DFT results

We ran transition-state theory on rev-vdW-DF2//r²SCAN+rVV10 on the reaction O-BF2* + H2O → O-BF(OH)* + HF (co-reactant's ligand exchange; following O-H* + BF3 → O-BF2* + HF; the grafted B is bonded to one O of the surface) on low-cristobalite SiO2(101) carrying 4.9 single (Q³) SiOH groups per 100 Å² (1.63 nm² cell) (remark: r2SCAN+rVV10 missed its lab check on barriers; the products lie above the transition state) and found that its log10 of the rate constant of crossing the barrier in s⁻¹ (from the adsorbed state, 300 °C) is 7.0 and its log10 of the rate constant of crossing the barrier in s⁻¹ (from the adsorbed state, 400 °C) is 7.8.
We ran transition-state theory on rev-vdW-DF2//r²SCAN+rVV10 on the etch step (*N)2(*NH)Si(NH2) + HF(g) + H2O(g) → (*N)2SiF(NH2)···*NH2 + H2O(g) (HF adding across the Si-N back bond (to *NH), with H2O as the proton's relay) on β-Si3N4(0001) with 6.0 NH2 and 6.0 NH per nm² (1.50 nm² cell) (remark: r2SCAN+rVV10 missed its lab check on barriers; a lower path may exist; the products lie above the transition state) and found that its log10 of the rate constant of crossing the barrier in s⁻¹ (from the adsorbed state, 25 °C) is -10.2, its log10 of the rate constant of crossing the barrier in s⁻¹ (from the adsorbed state, 250 °C) is -0.6 and its log10 of the rate constant of crossing the barrier in s⁻¹ (from the adsorbed state, 600 °C) is 4.5.
We ran transition-state theory on RPBE//r²SCAN+rVV10 on the etch step (*Ge)2(*GeH)Ge(OH) + HF(g) + HF(g) → (*Ge)(*GeH)GeF(OH) + *GeH + HF(g) (HF breaking the Ge-Ge back bond, with a second HF as the proton's relay) on (100) face of germanium in the 2×1 reconstruction, with each dimer passivated by one OH and one H and OH confined to one side of the row (at the Ge that starts bonded to O at 1.80, Ge at 2.44, Ge at 2.45 and Ge at 2.52 Å, whose 2.44 Å bond breaks, 1.28 nm² cell) (remark: r2SCAN+rVV10 missed its lab check on barriers; the relay never takes the proton) and found that its log10 of the rate constant of crossing the barrier in s⁻¹ (from the adsorbed state, 25 °C) is -17.8, its log10 of the rate constant of crossing the barrier in s⁻¹ (from the adsorbed state, 250 °C) is -4.2 and its log10 of the rate constant of crossing the barrier in s⁻¹ (from the adsorbed state, 600 °C) is 3.1.
We ran transition-state theory on rev-vdW-DF2//r²SCAN+rVV10 on the reaction O-H* + Ti(OMe)4 → O-Ti(OMe)3* + MeOH (first ligand exchange) on α-Al2O3(0001) hydroxylated to 15.3 bridging OH/nm² (1.37 nm² cell) (remark: r2SCAN+rVV10 missed its lab check on barriers; a higher saddle may lie on the way) and found that its log10 of the rate constant of crossing the barrier in s⁻¹ (from the adsorbed state, 100 °C) is 5.2, its log10 of the rate constant of crossing the barrier in s⁻¹ (from the adsorbed state, 200 °C) is 6.6, its log10 of the rate constant of crossing the barrier in s⁻¹ (from the adsorbed state, 300 °C) is 7.6 and its log10 of the rate constant of crossing the barrier in s⁻¹ (from the adsorbed state, 400 °C) is 8.2.